Computed values

With transition-state theory with Eckart tunneling on r2SCAN-D4//ωB97X-D3(BJ), we obtain for the protonolysis reaction GaH2(CH3)(g) + H2(g) → GaH3(g) + CH4(g) (remark: the same calculation in ωB97M-V missed its lab check on rates) a log10 of the high-pressure-limit rate constant (cm³ molecule⁻¹ s⁻¹) at 100 °C of -27.1, a log10 of the high-pressure-limit rate constant (cm³ molecule⁻¹ s⁻¹) at 200 °C of -24.2, a log10 of the high-pressure-limit rate constant (cm³ molecule⁻¹ s⁻¹) at 300 °C of -22.1 and a log10 of the high-pressure-limit rate constant (cm³ molecule⁻¹ s⁻¹) at 400 °C of -20.7.